Computed values

Compound; Symmetry; Case; Theory; Remark; Result
one strontium atom on free-standing monolayer 1H-MoSe2 with a vacancy of one molybdenum and all its six selenium neighbours; -; where it lands, in a periodic sheet of 74 atoms; r²SCAN+rVV10; -; "HOMO level, with the atom-side vacuum level as zero -5.10 eV; LUMO energy relative to the vacuum level on the atom's side -4.84 eV"
amorphous Ga-Zn-O with Ga:Zn = 1:1; -; "O atom (bonded to 1 Ga and 3 Zn; 3.90 Å from the defect) at interstitial H (charge -1; as H on metal; nearest metals Ga at 1.6 Å, Zn at 2.2 Å, Ga at 2.5 Å, Zn at 2.9 Å and Zn at 3.0 Å)"; HSE06 on r²SCAN geometries; "such values missed their lab check; a learned potential made the glass; usually not the lowest form at this charge"; C_Q (e²qQ/h) of ¹⁷O 2.76 MHz
clean (100)-oriented TiN surface; -; "C atom (in C6H18N3Sn; bonded to 3 H and N; one of 6 alike) of the adsorbed product of the step Sn(NMe2)4 → Sn(NMe2)3* + NMe2*, coverage 0.86 per nm²"; r²SCAN ΔSCF on r²SCAN+rVV10 geometries; "not checked against measurements; the product may have lower forms"; C 1s core-level shift excluding final-state screening (vs. C coordinated to 3 H and one N in Sn(NMe2)4 gas, adsorbate-free substrate work function added) 0.15 eV
InGaZnO4 (amorphous); -; "In atom (bonded to 5 O; to 6 O without the defect; 2.57 Å from the defect) at an O vacancy holding one H (charge -1; as H on metal; the missing O was bonded to 2 In and 2 Zn; nearest metals Zn at 1.8 Å, Zn at 2.0 Å, In at 2.1 Å, In at 2.6 Å and Zn at 3.8 Å)"; LAK on r²SCAN geometries; "such values missed their lab check, which had only other elements; a learned potential made the glass; it may ionize in a larger cell; metals trap two of the electrons, and in HSE06 such forms are almost never as stable as charge +1"; C_Q(¹¹⁵In) 278 MHz
Zn2SnO4 (P4122), with 6.25% of Zn replaced by Zr (1.5 × 10^21 cm^-3); -; periodic array of neutral dopants, site beside 6 O, at the undoped r2SCAN lattice, site symmetry 2, no spin-orbit coupling; TASK on r²SCAN geometries; "not checked against measurements; another form is close in energy, and other methods may prefer it"; "dopant-induced VB edge shift (host-core reference) -0.109 eV; spectral weight PKm(k) of the valence band edge state 84 %; proportion of the VBM wavefunction residing on Zr 0.2 %; doping-induced conduction band edge shift (aligned at the host cores) -0.157 eV; fraction of spectral weight preserved at the conduction band edge 97 %; Zr character of the CBM 1.0 %"
amorphous In-Ga-Zn-O (In:Ga:Zn = 1:1:4); -; "Ga atom (bonded to 4 O; 3.69 Å from the defect) at an O vacancy (charge 0; the missing O was bonded to 1 In and 2 Zn; nearest metals Zn at 1.6 Å, Zn at 1.7 Å, In at 1.8 Å, Zn at 2.8 Å and In at 3.0 Å)"; r²SCAN; "such values missed their lab check; a learned potential made the glass"; "⁷¹Ga quadrupole coupling constant (C_Q) 12.0 MHz; asymmetry parameter of the nuclear quadrupole interaction 0.20"
(2×1) Si(100) with Cl on every dimer atom, one each; -; "etch step (*Ge)SiCl3 + *Si-Cl → *Ge-*Si + SiCl4(g), where the two that stay were already bonded before the step (SiCl4 leaving, with a neighbour's Cl; once the site has reacted with 2 Cl2; Ge in place of two of the site's Si neighbours), 1.18 nm² cell"; rev-vdW-DF2//r²SCAN+rVV10; "r2SCAN+rVV10 missed its lab check on desorption; includes the strain of a crowded layer"; net reaction energy after product desorption -0.87 eV
galena (PbS); Fm-3m; Rh on Pb's site; HSE; -; "nearest-neighbor Rh-S distance (charge state +1) 2.43 Å; off-center distance of the Rh dopant, charge state +1 0.01 Å; nearest-neighbor Rh-S distance (charge state 0) 2.47 Å; off-center distance of the Rh dopant, charge state 0 0.03 Å; nearest-neighbor Rh-S distance (charge state -2) 2.32 Å; off-center distance of the Rh dopant, charge state -2 1.49 Å"
α-AlF3(01-12) at its sixfold-coordinated site; -; reaction Al(SCH3)2* + F* → Al vacancy + AlF(SCH3)2(g) at a top Al atom (originally bonded to 6 F), 1.92 nm² cell; rev-vdW-DF2//r²SCAN+rVV10; not checked against measurements; energy to desorb the etch product 4.83 eV
clean C54-TiSi2(001); -; "surface Ti atom (bonded to H and 7 Si, and to B of the adsorbate; level with the adsorbate-free surface's top heavy atom) beside intact adsorbed BH3, coverage 0.64 per nm²"; r²SCAN on r²SCAN+rVV10 geometries; "the thin slab distorts; the surface is metastable, as it has a lower form; a bond of the surface opens"; "atoms-in-molecules (AIM) charge on Ti in the ground state 1.26 e; net Bader charge of the core-ionized titanium atom, core-hole charge included 0.87 e"
the gas-phase oxidative addition IrH(CO)3 + CH3CH2I → IrH(C2H5)I(CO)3; -; -; ωB97X-D3(BJ); -; q(Ir) (Hirshfeld, product) 0.09 e
the product complex of the gas-phase ligand exchange WH3F3 + SiH4 → WH4F2 + SiH3F; -; singlet; PW6B95-D3(BJ)//ωB97X-D3(BJ); not checked against measurements; enthalpy minus the summed enthalpies of the isolated reactants, all at 298 K -2.2 kJ mol⁻¹
α-quartz SiO2(0001) with 9.7 F per nm²; -; etch step (*O)2SiF2 + HF(g) + NH3(g) → (*O)SiF3 + *OH + NH3(g) (HF breaking the Si-O back bond, with NH3 as the proton's relay), 1.44 nm² cell; HSE06-D3(BJ)//r²SCAN+rVV10 with a ωB97M-V cluster correction; "not checked against measurements; a better way to the gas may need less"; energy required to desorb the volatile reaction product 0.63 eV
La-P co-doped m-Hf0.5Zr0.5O2 (P21/c), 3.12 cat% La and 3.12 cat% P; -; stress-free, one quasi-random Hf15Zr15LaPO64 cell; r²SCAN+rVV10; not checked against measurements; "Hill bulk modulus, BH 162 GPa; polycrystalline shear modulus in the Hill approximation 82 GPa"
clean Pt(111) single-crystal surface; -; ordered monolayer of the phosphonic acid C10H6F17O3P (R-PO(OH)2 → RPO3* + H2, R = 1H,1H,2H,2H-perfluorodecyl), 3 molecules per nm², 1 per cell; r²SCAN+rVV10 on rev-vdW-DF2 geometries; "this kind of calculation missed its lab check; such changes were mostly too negative"; Φ_coated − Φ_uncoated 0.66 eV
gaseous Co(acac)(C2H4); -; name: (acetylacetonato)(ethylene)cobalt; G0W0@ωB97X-D3(BJ)//ωB97X-D3(BJ); not checked against measurements; "vertical ionization energy from occupied level 1 (counted from the HOMO, degenerate levels as one) 7.5 eV; vertical ionization energy from occupied level 2 (counted from the HOMO, degenerate levels as one) 7.8 eV; vertical ionization energy from occupied level 3 (counted from the HOMO, degenerate levels as one) 7.9 eV; vertical ionization energy from occupied level 4 (counted from the HOMO, degenerate levels as one) 8.3 eV; vertical ionization energy from occupied level 5 (counted from the HOMO, degenerate levels as one) 8.4 eV; vertical ionization energy from occupied level 6 (counted from the HOMO, degenerate levels as one) 8.4 eV"
In(OH)2(H2O)–OIn(OH)2(H2O) + H2O (aqueous In–O cleavage assisted by NH3, In2O3 cluster model); -; 3 further explicit waters, etchant at 1 mol/L, hydrolysis; ωB97M-V/SMD//B3LYP-D4; "this method missed its lab check; includes the metal's uptake of water; the metal may hold too few waters; forms with a further bridge, which can be much lower, were left out"; electronic energy of the In–O bond-breaking TS with respect to the isolated reactants -93.9 kJ mol⁻¹
amorphous In-Ga-Zn oxide (In:Ga:Zn = 1:4:1); -; "Ga atom (neighbours O at 1.85, 1.89, 1.94 and 2.00 Å; H at 1.63 Å; nearest metal Ga at 3.09 Å; 1.63 Å from the defect) at interstitial H (charge -1; as H on metal; nearest metals Ga at 1.6 Å, Zn at 1.8 Å, Ga at 2.8 Å, Ga at 2.9 Å and Ga at 3.0 Å)"; r²SCAN; "not checked against measurements; a learned potential made the glass; usually not the lowest form at this charge; without the cell's charged background, about 0.2 eV higher per unit of positive charge; with the core hole its sign may differ"; "ΔEB(Ga 1s, initial state) with respect to the pristine-film Ga average -0.74 eV; initial-state Ga 1s core-level binding energy shift relative to the same atom in the defect-free structure -0.62 eV"
surface reaction SiHCl3_ad → SiHCl2_ad + Cl_ad on Si-terminated WSi2(112) (tetragonal phase) in the presence of 14.5 coadsorbed F per nm²; -; 1.24 nm² cell; harmonic transition-state theory on rev-vdW-DF2; "this method missed its lab check on clean surfaces' barriers; the surface itself rearranges; the layer rearranges into a lower form than its reference; the layer has a lower arrangement that the search missed; counts from the reactant's rearranged layer; the top may be too high, as its layer is in a higher form than the reactant's; may include a further rebuilding of the surface; only an estimate, as no saddle converged"; "lg(k_fwd/s⁻¹) at 200 °C -11.7; lg(k_fwd/s⁻¹) at 300 °C -7.5; lg(k_fwd/s⁻¹) at 400 °C -4.6"
short-circuited metal-insulator-metal stack (metal: W(110), insulator: wurtzite Al0.67Sc0.33N(0001)); -; 8 cation planes thick, ordered alloy with zigzag chains of the rarer cation, bcc W strained to fit the film, abrupt single-domain model, with 2/3 N added for each outermost cation at its top interface, polarized away from the top interface; RPBE on r²SCAN+rVV10 geometries; "not checked against measurements; an electrode reconstructed"; shift in the top-electrode electron injection barrier, referenced to the stoichiometric interface 0.86 eV
titanium migration along a Σ5 [001](310) symmetric tilt grain boundary of bcc-W; -; -; RPBE; the same calculation in r2SCAN missed its lab check; "excess energy of Ti on a substitutional site over the most favorable Ti configuration there 0.00 eV; ΔE(Ti_W–V_W) vs. the lowest-energy Ti configuration there 1.82 eV; Ti interstitial(cy) energy relative to the Ti ground-state configuration there 2.85 eV"
C2H6/β-Si3N4(0001) adsorption system, bare surface; -; coverage 0.67 per nm², intact; ωB97M-V//r²SCAN+rVV10; "not checked against measurements; the surface is metastable, as it has a lower form; at best metastable, as a reacted form is lower in r2SCAN+rVV10"; adsorption energy, negative when adsorption is favourable -0.57 eV
BN; P63mc; wurtzite structure, in shear on (0001) along [2-1-10], other stresses relaxed; r²SCAN; -; minimum phonon frequency over q-points commensurate with a small supercell at a shear strain of 28% (excluding acoustic modes at Γ, imaginary given as negative) 6.11 THz
InAs (F-43m) with Zr on 3.12% of the In sites (5.6×10²⁰ cm⁻³); -; periodic array of neutral dopants, at the undoped r2SCAN+rVV10 lattice, site symmetry 222; r²SCAN; "the same calculation in HSE06 missed its lab check; another form is close in energy, and other methods may prefer it; dopant states pin the Fermi level, so the carrier count is an estimate"; relative shift in the optical (conductivity) effective mass caused by the spin–orbit interaction (undoped host, rigid-band model, matched electron concentration) 1 %